Computed values

* NbRu2Mo5 in I4/mmm: DFT-PBEsol electronic density of states near the Fermi level (within about 0.2 eV) 1.201 states/eV per atom, Voigt–Reuss–Hill shear modulus 89.16 GPa, E_Hill 241.4 GPa, elastic modulus C11 383.5 GPa, elastic modulus C12 207.8 GPa, elastic modulus C13 235.0 GPa
* VSnS2Se2 in Pm, at 6 GPa: r2SCAN+D3(BJ) electronic density of states near the Fermi level (within about 0.2 eV) 0.486 states/eV per atom, spin polarization near E_F 63.39 %, highest spin moment of any atom 1.324 μ_B
* rhombohedral Ba2MgCu in R3m, rhombohedral: SG4 electronic density of states near the Fermi level (within about 0.2 eV) 0.862 states/eV per atom, average v_F 3.710 10⁵ m/s
* cubic Cu4Si in Im-3m, cubic: AM05 electronic density of states near the Fermi level (within about 0.2 eV) 0.240 states/eV per atom
* In4N3P in P3m1: HSEsol+SOC electronic density of states near the Fermi level (within about 0.2 eV) 0.064 states/eV per atom
* tetragonal MgRhNi2C in P4/mmm, tetragonal, in the unit cell of MgCoNi2C: AM05 electronic density of states near the Fermi level (within about 0.2 eV) 0.431 states/eV per atom, highest spin moment of any atom 0.000 μ_B
* MoOBr2I2 in C2/m: LAK electronic density of states near the Fermi level (within about 0.2 eV) 0.284 states/eV per atom
* orthorhombic Sc2Cu2Zn in Immm, orthorhombic: DFT-PBEsol electronic density of states near the Fermi level (within about 0.2 eV) 0.831 states/eV per atom, Voigt–Reuss–Hill shear modulus 33.15 GPa, E_Hill 89.47 GPa, isotropically averaged Drude plasma energy 3.946 eV, product of resistivity and electron mean free path, averaged over directions 11.52 10⁻¹⁶ Ω m², Voigt-Reuss-Hill Poisson ratio ν_VRH 0.349
* rhombohedral ZrTaC in R3m, rhombohedral: DFT (LDA) electronic density of states near the Fermi level (within about 0.2 eV) 0.626 states/eV per atom, average v_F 4.067 10⁵ m/s
* orthorhombic Mo2SnP in Pmn21, orthorhombic: DFT (LDA) electronic density of states near the Fermi level (within about 0.2 eV) 0.691 states/eV per atom
* tetragonal RuNiZn2 in P4/mmm, tetragonal: BLYP electronic density of states near the Fermi level (within about 0.2 eV) 1.061 states/eV per atom, average v_F 2.852 10⁵ m/s
* ScCu4In in F-43m, +2.4% uniaxial strain along [001]: DFT-PBEsol electronic density of states near the Fermi level (within about 0.2 eV) 0.114 states/eV per atom, energy relative to the unstrained structure 3.611 meV/atom, uniaxial stress (tension positive) 3.371 GPa
* trigonal Ta2WNb2C5 in P3m1, trigonal: WC electronic density of states near the Fermi level (within about 0.2 eV) 0.664 states/eV per atom
* AgAlTe2 in Pmn21, -0.8% biaxial strain in the (100) plane: rev-vdW-DF2 electronic density of states near the Fermi level (within about 0.2 eV) 0.036 states/eV per atom, energy relative to the unstrained structure 0.819 meV/atom, mean biaxial stress (tension positive) -0.495 GPa
* tetragonal CuZn2Ga in P4/mmm, tetragonal: DFT-r2SCAN electronic density of states near the Fermi level (within about 0.2 eV) 0.287 states/eV per atom, isotropically averaged Drude plasma energy 9.000 eV, ω_p (basal plane) 9.852 eV, Drude ħω_p (c-axis component) 6.992 eV, product of resistivity and electron mean free path, averaged over directions 7.960 10⁻¹⁶ Ω m², basal-plane ρλ 6.695 10⁻¹⁶ Ω m²
* CdPt5As in P4/mmm: TM electronic density of states near the Fermi level (within about 0.2 eV) 0.454 states/eV per atom